First-principles data

We ran r²SCAN on an O vacancy in the interfacial region of orthorhombic Hf0.5Zr0.5O2(100) on amorphous SiO2 (1.8 Å into the orthorhombic Hf0.5Zr0.5O2 from interface 1, total charge 0, reaction: the O vacancy + H2 → 2 H on its cations) (remark: one path at one site in one model; not checked against measurements) and found that its energy of the initial state relative to the neutral site alone and H2 in the gas is 0.06 eV, its energy of the transition state relative to the neutral site alone and H2 in the gas is 0.46 eV and its energy of the final state relative to the neutral site alone and H2 in the gas is -1.09 eV. We ran r²SCAN on O-vacancy defect near the interface between Si4O5N2 and Si(001) (0.3 Å into the amorphous Si4O5N2 from interface 1, total charge 0, reaction: Si-Si + H2 → Si-H + H-Si) (remark: one path at one site in one model; not checked against measurements) and found that its energy of the initial state relative to the neutral site alone and H2 in the gas is 0.57 eV, its energy of the transition state relative to the neutral site alone and H2 in the gas is 1.96 eV and its energy of the final state relative to the neutral site alone and H2 in the gas is -0.25 eV. When a regular Si-N bond near the interface of nitrided SiO2 on the polar faces of 4H-SiC (0.3 Å into the amorphous SiO2 from interface 1, the Si face, (0001), of 4H-SiC against nitrided SiO2, total charge 0, reaction: Si-N + H2 → Si-H + H-N) is calculated with r²SCAN (remark: one path at one site in one model; not checked against measurements), the energy of the initial state relative to the neutral site alone and H2 in the gas is 0.58 eV and the energy of the final state relative to the neutral site alone and H2 in the gas is 1.33 eV. We ran HSE on O vacancy in the vicinity of the a-SiO2/a-Al2O3 interface (1.2 Å into the amorphous Al2O3 from interface 1, total charge 0, reaction: the O vacancy + H2 → 2 H on its cations) (remark: one path at one site in one model; not checked against measurements) and found that its energy of the initial state relative to the neutral site alone and H2 in the gas is 1.28 eV, its energy of the transition state relative to the neutral site alone and H2 in the gas is 1.60 eV and its energy of the final state relative to the neutral site alone and H2 in the gas is -1.08 eV. We ran HISS on O vacancy in the vicinity of the a-In3GaZn2O8/a-Al2O3 interface (1.7 Å into the amorphous In3GaZn2O8 from interface 2, total charge 0, reaction: the O vacancy + H2 → 2 H on its cations) (remark: one path at one site in one model; an end point may not be fully relaxed; not checked against measurements) and found that its energy of the initial state relative to the neutral site alone and H2 in the gas is 0.56 eV, its energy of the transition state relative to the neutral site alone and H2 in the gas is 1.59 eV and its energy of the final state relative to the neutral site alone and H2 in the gas is 0.32 eV. We ran HISS on a regular Al-O bond near the interface of amorphous HfO2 on amorphous Al2O3 (1.3 Å into the amorphous Al2O3 from interface 1, total charge 0, reaction: Al-O + H2 → Al-H + H-O) (remark: one path at one site in one model; the bonds that change differ from those named; not checked against measurements) and found that its energy of the initial state relative to the neutral site alone and H2 in the gas is 0.83 eV, its energy of the transition state relative to the neutral site alone and H2 in the gas is 2.20 eV and its energy of the final state relative to the neutral site alone and H2 in the gas is 1.59 eV. When O vacancy in the vicinity of the a-InGaZnO4/a-HfO2 interface (2.0 Å into the amorphous InGaZnO4 from interface 2, total charge 0, reaction: the O vacancy + H2 → 2 H on its cations) is calculated with HSE (remark: one path at one site in one model; not checked against measurements), the energy of the initial state relative to the neutral site alone and H2 in the gas is 0.71 eV, the energy of the transition state relative to the neutral site alone and H2 in the gas is 1.60 eV and the energy of the final state relative to the neutral site alone and H2 in the gas is 0.46 eV. When a pristine Al–O bond near the a-Al2O3/bixbyite In2O3(001) interface (0.4 Å into the amorphous Al2O3 from interface 1, total charge 0, reaction: Al-O + H2 → Al-H + H-O) is calculated with r2SCAN+rVV10 (remark: one path at one site in one model; the bonds that change differ from those named; not checked against measurements), the energy of the initial state relative to the neutral site alone and H2 in the gas is 0.93 eV, the energy of the transition state relative to the neutral site alone and H2 in the gas is 2.15 eV and the energy of the final state relative to the neutral site alone and H2 in the gas is 2.02 eV. We ran HSE on regular Hf–O bond near the interface between amorphous InGaZn4O7 and amorphous HfO2 on top of it (1.7 Å into the amorphous HfO2 from interface 2, total charge 0, reaction: Hf-O + H2 → Hf-H + H-O) (remark: one path at one site in one model; not checked against measurements) and found that its energy of the initial state relative to the neutral site alone and H2 in the gas is 2.05 eV, its energy of the transition state relative to the neutral site alone and H2 in the gas is 2.40 eV and its energy of the final state relative to the neutral site alone and H2 in the gas is 1.77 eV. When a regular As-As bond near the interface of Al2O3 on As-terminated In0.5Ga0.5As(001) (1.2 Å into the In0.5Ga0.5As from interface 1, the upper As-terminated (001) face of In0.5Ga0.5As against Al2O3, total charge 0, reaction: among the atoms of As-As + H2, a step that breaks As-As and H-H and forms As-H and As-H) is calculated with r2SCAN+rVV10 (remark: one path at one site in one model; not checked against measurements), the energy of the initial state relative to the neutral site alone and H2 in the gas is 0.10 eV and the energy of the final state relative to the neutral site alone and H2 in the gas is 0.44 eV. When a regular Si-O bond near the interface of SiO2 on Si0.75Ge0.25(001) strained to Si (0.6 Å into the Si0.75Ge0.25 from interface 1, total charge 0, reaction: Si-O + H2 → Si-H + H-O) is calculated with r²SCAN (remark: one path at one site in one model; the reactants have a lower arrangement; not checked against measurements), the energy of the initial state relative to the neutral site alone and H2 in the gas is 0.23 eV. We ran r²SCAN on O vacancy in the vicinity of the a-SiO2/a-HfO2 interface (0.3 Å into the amorphous HfO2 from interface 1, total charge 0, reaction: the O vacancy + H2 → 2 H on its cations) (remark: one path at one site in one model; the H2 is bound to the site; the reactants have a lower arrangement; not checked against measurements) and found that its energy of the initial state relative to the neutral site alone and H2 in the gas is 0.53 eV. We ran RPBE on O vacancy in the vicinity of the a-InGa3Zn2O8/a-Al2O3 interface (0.3 Å into the amorphous InGa3Zn2O8 from interface 1, total charge 0, reaction: the O vacancy + H2 → 2 H on its cations) (remark: one path at one site in one model; not checked against measurements) and found that its energy of the initial state relative to the neutral site alone and H2 in the gas is 0.84 eV and its energy of the transition state relative to the neutral site alone and H2 in the gas is 2.19 eV. When a normal Si-O bond near the amorphous SiO2/amorphous InGaZnO4 interface (model 2) (0.8 Å into the amorphous SiO2 from interface 2, total charge 0, reaction: Si-O + H2 → Si-H + H-O) is calculated with r2SCAN+rVV10 (remark: one path at one site in one model; not checked against measurements), the energy of the initial state relative to the neutral site alone and H2 in the gas is 0.08 eV and the energy of the final state relative to the neutral site alone and H2 in the gas is 1.57 eV. We ran HISS on regular In–O bond near the interface between amorphous InGaZn4O7 and amorphous Al2O3 on top of it (2.0 Å into the amorphous InGaZn4O7 from interface 2, total charge 0, reaction: In-O + H2 → In-H + H-O) (remark: one path at one site in one model; not checked against measurements) and found that its energy of the initial state relative to the neutral site alone and H2 in the gas is 0.57 eV, its energy of the transition state relative to the neutral site alone and H2 in the gas is 1.22 eV and its energy of the final state relative to the neutral site alone and H2 in the gas is 0.48 eV. When an O vacancy near the interface of Hf0.5Zr0.5O2/SiO2 on Si(001) (0.1 Å into the amorphous SiO2 from interface 2, the first interface of SiO2 with Hf0.5Zr0.5O2, total charge 0, reaction: the O vacancy + H2 → 2 H on its cations) is calculated with RPBE (remark: one path at one site in one model; not checked against measurements), the energy of the initial state relative to the neutral site alone and H2 in the gas is 1.07 eV, the energy of the transition state relative to the neutral site alone and H2 in the gas is 1.33 eV and the energy of the final state relative to the neutral site alone and H2 in the gas is -1.01 eV. When a regular Zn-O bond near the interface of amorphous HfO2 on amorphous In3GaZn2O8 (0.4 Å into the amorphous HfO2 from interface 2, total charge 0, reaction: Zn-O + H2 → Zn-H + H-O) is calculated with RPBE (remark: one path at one site in one model; the bonds that change differ from those named; not checked against measurements), the energy of the initial state relative to the neutral site alone and H2 in the gas is 1.41 eV, the energy of the transition state relative to the neutral site alone and H2 in the gas is 2.15 eV and the energy of the final state relative to the neutral site alone and H2 in the gas is 1.49 eV. When an O vacancy near the interface of La-doped HfO2/SiO2 on Si(001) (0.2 Å into the amorphous HfO2 from interface 2, the first interface of SiO2 with HfO2, total charge 0, reaction: the O vacancy + H2 → 2 H on its cations) is calculated with r²SCAN (remark: one path at one site in one model; the bonds that change differ from those named; not checked against measurements), the energy of the initial state relative to the neutral site alone and H2 in the gas is 0.51 eV, the energy of the transition state relative to the neutral site alone and H2 in the gas is 0.77 eV and the energy of the final state relative to the neutral site alone and H2 in the gas is 0.13 eV. When a V_O defect in the vicinity of the interface between a-Al2O3 and the (11-20) surface of ZnO (0.5 Å into the ZnO from interface 1, total charge 0, reaction: the O vacancy + H2 → 2 H on its cations) is calculated with HSE (remark: one path at one site in one model; the H2 is bound to the site; not checked against measurements), the energy of the initial state relative to the neutral site alone and H2 in the gas is 0.69 eV, the energy of the transition state relative to the neutral site alone and H2 in the gas is 1.43 eV and the energy of the final state relative to the neutral site alone and H2 in the gas is -0.01 eV. When O vacancy in the vicinity of the a-In2O3/a-HfO2 interface (0.6 Å into the amorphous In2O3 from interface 1, total charge 0, reaction: the O vacancy + H2 → 2 H on its cations) is calculated with RPBE (remark: one path at one site in one model; not checked against measurements), the energy of the initial state relative to the neutral site alone and H2 in the gas is 1.06 eV, the energy of the transition state relative to the neutral site alone and H2 in the gas is 2.26 eV and the energy of the final state relative to the neutral site alone and H2 in the gas is 1.53 eV. We ran HSE06+D3(BJ) on a regular Hf-O bond near the interface of amorphous HfO2 on monolayer MoS2 (2.1 Å into the amorphous HfO2 from interface 1, total charge 0, reaction: Hf-O + H2 → Hf-H + H-O) (remark: one path at one site in one model; not checked against measurements) and found that its energy of the initial state relative to the neutral site alone and H2 in the gas is 0.31 eV, its energy of the transition state relative to the neutral site alone and H2 in the gas is 0.96 eV and its energy of the final state relative to the neutral site alone and H2 in the gas is 0.72 eV. We ran HISS on an O vacancy near the interface of nitrided SiO2 on Si(001) (0.2 Å into the amorphous SiO2 from interface 1, total charge 0, reaction: Si-Si + H2 → Si-H + H-Si) (remark: one path at one site in one model; an end point may not be fully relaxed; the path dips below its start; not checked against measurements) and found that its energy of the initial state relative to the neutral site alone and H2 in the gas is 0.63 eV. When an O vacancy near the interface of amorphous Al2O3 on β-Ga2O3(-201) (0.7 Å into the amorphous Al2O3 from interface 2, total charge 0, reaction: the O vacancy + H2 → 2 H on its cations) is calculated with RPBE (remark: one path at one site in one model; not checked against measurements), the energy of the initial state relative to the neutral site alone and H2 in the gas is 2.00 eV, the energy of the transition state relative to the neutral site alone and H2 in the gas is 2.30 eV and the energy of the final state relative to the neutral site alone and H2 in the gas is 0.96 eV. We ran RPBE on a regular Ga-O bond near the interface of amorphous SiO2 on β-Ga2O3(010) (1.5 Å into the β-Ga2O3 from interface 1, total charge 0, reaction: Ga-O + H2 → Ga-H + H-O) (remark: one path at one site in one model; not checked against measurements) and found that its energy of the initial state relative to the neutral site alone and H2 in the gas is 1.42 eV, its energy of the transition state relative to the neutral site alone and H2 in the gas is 2.57 eV and its energy of the final state relative to the neutral site alone and H2 in the gas is 1.74 eV. We ran HSE on a regular Hf-O bond near the interface of amorphous HfO2 on amorphous InGa3Zn2O8 (1.7 Å into the amorphous HfO2 from interface 1, total charge 0, reaction: Hf-O + H2 → Hf-H + H-O) (remark: one path at one site in one model; not checked against measurements) and found that its energy of the initial state relative to the neutral site alone and H2 in the gas is 0.43 eV, its energy of the transition state relative to the neutral site alone and H2 in the gas is 1.73 eV and its energy of the final state relative to the neutral site alone and H2 in the gas is 1.02 eV. When a regular B-N bond near the interface of h-BN on monolayer WSe2 (1.9 Å into the h-BN from interface 1, total charge 0, reaction: among the atoms of B-N + H2, a step that breaks H-H and forms B-H and N-H) is calculated with HSE06+D3(BJ) (remark: one path at one site in one model; may include a change elsewhere in the stack; not checked against measurements), the energy of the initial state relative to the neutral site alone and H2 in the gas is 1.15 eV and the energy of the final state relative to the neutral site alone and H2 in the gas is 2.46 eV. We ran r²SCAN on a regular Al-O bond near the interface of amorphous Al2O3 on amorphous InGaZnO4 (0.1 Å into the amorphous InGaZnO4 from interface 1, total charge 0, reaction: Al-O + H2 → Al-H + H-O) (remark: one path at one site in one model; the bonds that change differ from those named; not checked against measurements) and found that its energy of the initial state relative to the neutral site alone and H2 in the gas is 0.48 eV and its energy of the final state relative to the neutral site alone and H2 in the gas is 2.16 eV. We ran r2SCAN+rVV10 on near-interface O vacancy in Al2O3/GaN(0001) (4.8 Å into the amorphous Al2O3 from interface 1, the Ga face, (0001), of GaN against Al2O3, total charge 0, reaction: the O vacancy + H2 → 2 H on its cations) (remark: one path at one site in one model; not checked against measurements) and found that its energy of the initial state relative to the neutral site alone and H2 in the gas is 0.97 eV, its energy of the transition state relative to the neutral site alone and H2 in the gas is 1.96 eV and its energy of the final state relative to the neutral site alone and H2 in the gas is -0.15 eV. We ran RPBE on an O vacancy close to the interface of a HfO2/SiO2 gate stack on Si0.5Ge0.5(001) biaxially strained to match Si (0.3 Å into the Si0.5Ge0.5 from interface 1, the upper (001) face of Si0.5Ge0.5 against SiO2, total charge 0, reaction: Si-Si + H2 → Si-H + H-Si) (remark: one path at one site in one model; not checked against measurements) and found that its energy of the initial state relative to the neutral site alone and H2 in the gas is 0.01 eV, its energy of the transition state relative to the neutral site alone and H2 in the gas is 2.44 eV and its energy of the final state relative to the neutral site alone and H2 in the gas is 1.05 eV. We ran r²SCAN on O-vacancy defect near the interface between GeO2 and Ge(001) (1.9 Å into the amorphous GeO2 from interface 1, total charge 0, reaction: Ge-Ge + H2 → Ge-H + H-Ge) (remark: one path at one site in one model; not checked against measurements) and found that its energy of the initial state relative to the neutral site alone and H2 in the gas is 0.16 eV, its energy of the transition state relative to the neutral site alone and H2 in the gas is 2.39 eV and its energy of the final state relative to the neutral site alone and H2 in the gas is 0.65 eV.